| Compound | Symmetry | Case | Functional | Remark | Result |
|---|---|---|---|---|---|
| the gas-phase ion-pair formation e⁻ + SiMe3(NEt2) → SiMe2(NEt2)⁺ + CH3⁻ + e⁻ | - | - | r²SCAN-D4//ωB97X-D3(BJ) | not checked against measurements | thermochemical threshold energy at 0 K 9.05 eV |
| 3C-SiC | F-43m | interstitial Ga, in the lowest form on its migration path | DFT (PBEsol) | a rival form or path lies close; not checked against measurements | relaxation volume (charge +3, Fermi level at the valence band top) 12.9 Å³; relaxation volume (charge +3, Fermi level at the conduction band bottom) 11.0 Å³ |
| α-In2Se3/α-In2Se3 bilayer (top layer fourfold side up, bottom layer fourfold side down) undergoing interlayer translation from AbBcA BaCcB to AbBcA CbAaC | - | out-of-plane pressure of 0.5 GPa, stacking labeled bottom to top, anions in uppercase | DFT-LDA | not checked against measurements | 2D elastic constant C11 of one layer 71.7 N/m; 2D elastic constant C12 of one layer 30.3 N/m |
| LaNi4B | P6/mmm | after r2SCAN structural relaxation | HSE06 hybrid DFT | - | product ρλ of resistivity and mean free path (constant mean free path, along a) 37.2 ×10⁻¹⁶ Ω m²; product ρλ of resistivity and mean free path (constant mean free path, along c) 8.97 ×10⁻¹⁶ Ω m²; product ρλ of resistivity and mean free path (constant mean free path, from the conductivity's mean over directions) 18.2 ×10⁻¹⁶ Ω m² |
| amorphous InGaZnO4 | - | Zn atom (bonded to 4 O; 3.23 Å from the defect) at an O vacancy (charge 0; the missing O was bonded to 1 In, 1 Ga and 2 Zn; nearest metals Ga at 1.8 Å, In at 2.3 Å, Zn at 2.5 Å, Zn at 2.5 Å and Zn at 3.2 Å) | LAK on r²SCAN geometries | such values missed their lab check; a learned potential made the glass | quadrupole coupling C_Q of ⁶⁷Zn -16.8 MHz |
| hydroxylated monoclinic HfO2(-111) at 2.3 terminal and 2.3 bridging OH per 100 Å², after adsorbing 6.1 HF per 100 Å² | - | reaction HF(g) → HF(surface, split or whole), simulation cell with a 1.31 nm² cross-section parallel to the surface | (RPA+rSE)@PBEsol//r²SCAN+rVV10 | not checked against measurements; a rebuilt layer, which a real surface needn't reach; rSE may overbind here | mean reaction energy (from zero up to this coverage) -1.61 eV |
| amorphous SiO2 with 4.1 OH per nm² | - | reaction O-H* + AlEt3 → O-AlEt2* + C2H6 (AlEt3 = triethylaluminium) at a full inhibitor layer of (dimethylamino)trimethylsilane (bound by SiMe3(NMe2) + H* → SiC3H9* + C2H7N; 2.8 per nm²), less one molecule per cell,, 1.45 nm² cell, gas at 10 Pa | transition-state theory on optB88-vdW//r²SCAN+rVV10 | not checked against measurements; one patch of a glass that a learned potential made; the slab has a lower form; with estimated vibrations | Arrhenius activation energy of the reaction from the adsorbed state (250 °C) 0.67 eV; log10 of the rate constant of the reaction from the adsorbed state in s⁻¹ (250 °C) 6.6; log10 of the reverse rate constant in s⁻¹ (250 °C) -11.7; Arrhenius activation energy of desorption of the gaseous product (250 °C) 0.32 eV; log10 of the rate constant of desorption of the gaseous product in s⁻¹ (250 °C) 11.5; log10 of the reaction probability per collision (250 °C) -1.7 |
| Ru_Ti defect 4.7 Å beneath the Si-terminated (111) surface of C54-TiSi2 | - | a < b < c setting | rev-vdW-DF2 | this method missed its lab check on pure metals; the clean surface is partly reconstructed | substitution energy (Ru taken from solid Ru, Ti returned to solid Ti) 0.73 eV |
| the reaction HCHO* → CH2* + O* on Si-terminated NbSi2(10-12) | - | - | RPBE//rev-vdW-DF2 | the surface itself rearranges | activation barrier from the adsorbed reactant 0.91 eV; energy of the transition state relative to the gas-phase reactant -0.18 eV |
| bare Ir(111) slab | - | C atom (in C6H18N3Sn; bonded to 3 H and N; one of 6 alike) of reacted Sn(NMe2)4 (split into C6H18N3Sn (on Ir) and C2H6N (on Ir)), θ = 0.98 nm⁻² | r²SCAN ΔSCF on r²SCAN+rVV10 geometries | its lab check passed, but had no case like this; other products may be lower | core-level C 1s binding energy (from the Fermi level, calibrated to one measured line) 285.29 eV |
| Na2In | C2221 | r2SCAN structure, axes a < c < b | r²SCAN + SOC + Boltzmann transport with a constant mean free path | not checked against measurements; its Fermi surface is small, so slight doping could change this greatly | transverse orbital magnetoresistance Δρ/ρ (averaged over three axes, with field times mean free path at 100 T nm) 4.3 %; transverse orbital magnetoresistance Δρ/ρ (averaged over three axes, with field times mean free path at 1000 T nm) 200 %; longitudinal orbital magnetoresistance Δρ/ρ (averaged over three axes, with field times mean free path at 100 T nm) 0.63 %; longitudinal orbital magnetoresistance Δρ/ρ (averaged over three axes, with field times mean free path at 1000 T nm) 6.0 % |
| Ru(0001) surface carrying 7.9 adsorbed oxygen atoms per nm², with no termination before adsorption | - | reaction H2O(g) → O(surface) + H2(g), simulation cell with a 0.76 nm² cross-section parallel to the surface | rev-vdW-DF2//r²SCAN+rVV10 | r2SCAN+rVV10 missed its lab check | mean reaction energy (from zero up to this coverage) -0.39 eV |
| amorphous In-Ga-Zn oxide (In:Ga:Zn = 3:1:1) | - | O atom (bonded to 2 In and 2 Zn; 3.07 Å from the defect) at an O vacancy holding one H (charge +1; as H on metal; the missing O was bonded to 2 In, 1 Ga and 1 Zn; nearest metals Ga at 1.9 Å, In at 2.4 Å, In at 2.5 Å, Zn at 2.6 Å and In at 3.4 Å) | r2SCAN meta-GGA | not checked against measurements; a learned potential made the glass; without the cell's charged background, about 0.2 eV higher per unit of positive charge; with the core hole its sign may differ | initial-state O 1s binding-energy shift (relative to its element's mean in the defect-free film) 0.13 eV; initial-state O 1s binding-energy shift (relative to the same atom without the defect) 0.14 eV |
| NH2 adlayer on the Si-terminated Mo3Si(110) surface | - | 1.35 nm² of surface per periodic cell | rev-vdW-DF2 | the surface itself rearranges | work function (11.8 per nm²) 2.37 eV; mean Bader charge per adsorbate (11.8 per nm²) -0.70 e; work function (14.8 per nm²) 2.54 eV; mean Bader charge per adsorbate (14.8 per nm²) -0.77 e |
| Co/Si-terminated CoSi(100) with adsorbed cyclo-CCCHCHCH | - | - | rev-vdW-DF2 | this method missed its lab check | formation energy (against CH4(g) and H2(g)) 6.13 eV |
| loss of one H atom from adsorbed CH3CHNH to the Rh(111) surface, leaving CH3CNH* and H* | - | - | rev-vdW-DF2 | not checked against measurements | reaction energy (each species adsorbed separately) -0.37 eV |
| β-Si3N4(0001) (6.0 NH2/nm², 6.0 NH/nm²) | - | Hf atom (in C9H24HfN3; bonded to 3 N, and to 2 N of the surface) of the adsorbed product of the step N-H* + Hf(NEtMe)4 → N-Hf(NEtMe)3* + HNEtMe, θ = 0.67 nm⁻² | HSE06 ΔSCF on r²SCAN+rVV10 geometries | its lab check passed, but had no case like this; its calibration, in a metal, may not carry over; the product may have lower forms; less sure for a transition metal in a compound | core-level Hf 4f7/2 binding energy (from the vacuum level of the adsorbate-free surface, calibrated to one measured line) 19.24 eV |
| bare beta-Ga2O3(010) | - | ligand transfer O* + MoF6 → O-MoF5* + F*, which hands F to a top Ga atom (originally bonded to 3 O), simulation cell with a 1.37 nm² cross-section parallel to the surface | rev-vdW-DF2//r²SCAN+rVV10 | not checked against measurements; the surface is metastable, as it has a lower form | reaction energy (from the separated reactants to the product) -2.04 eV |
| SrIn2 | P63/mmc | r2SCAN structure | r2SCAN meta-GGA | - | product ρλ of resistivity and mean free path (constant mean free path, along a) 88.1 ×10⁻¹⁶ Ω m²; product ρλ of resistivity and mean free path (constant mean free path, along c) 204 ×10⁻¹⁶ Ω m²; product ρλ of resistivity and mean free path (constant mean free path, from the conductivity's mean over directions) 109 ×10⁻¹⁶ Ω m² |
| non-crystalline Al2O3 with 7.2 F atoms per square nanometre | - | ligand transfer F* + AlCl(CH3)2 → CH3* + AlFCl(CH3), which hands CH3 to a top Al atom (originally bonded to 2 O and 2 F), simulation cell with a 1.11 nm² cross-section parallel to the surface | RPBE//r²SCAN+rVV10 | r2SCAN+rVV10 missed its lab check on barriers; a higher saddle may lie on the way; one patch of a glass that a learned potential made; the surface is metastable, as it has a lower form | activation barrier (from the adsorbed state) 0.93 eV; transition-state energy (relative to the separated reactants) 0.03 eV; reverse barrier (from the adsorbed products) 0.46 eV; overall barrier (largest rise from any state to a later one, desorption included) 0.93 eV |
| argon–nickel neutral-atom pair in isolation | - | lowest electronic state found, relative to the separated-atom limit | scalar-relativistic PBE0 | not checked against measurements | interaction energy (0.5 Å apart) 966.8 eV; interaction energy (0.6 Å apart) 527.7 eV; interaction energy (0.7 Å apart) 287.7 eV; interaction energy (0.8 Å apart) 165.2 eV; interaction energy (0.9 Å apart) 100.1 eV; interaction energy (1 Å apart) 63.11 eV |
| Mo | Im-3m | Al-F complex (substitutional Al and off-center substitutional F on two Mo sites), 3.33 Å pair in a 108-site cell, parent sites 2.73 Å apart, 1 host atom common to both first shells, F–Mo coordination number 5 | PBEsol on rescaled r²SCAN geometries | the same calculation in r2SCAN missed its lab check on indium's pairs in Cu and Ag; may include binding to the vacancy beside F; may not be converged with the k-mesh | binding energy (positive if they attract) 0.063 eV |
| fluorinated rutile SnO2(110), with 4.7 terminal F and 4.7 bridging F per nm², after adsorbing 4.7 HF per nm² | - | removal of one surface atom as SnF4(g), 1.29 nm² cell | rev-vdW-DF2//r²SCAN+rVV10 | not checked against measurements; a rebuilt layer, which a real surface needn't reach; an upper bound; sensitive to the slab's thickness | removal energy (at the easiest site found, with any ligands taken from the surface) 1.21 eV |
| brookite TiO2 with 4 Al for Ti and 2 O vacancies in 16 formula units | - | most stable of the configurations tested, unstressed P-1 structure | HSE06 on r²SCAN+rVV10 geometries | not checked against measurements; the brookite cell's phonons weren't tested | calculated band gap 4.22 eV |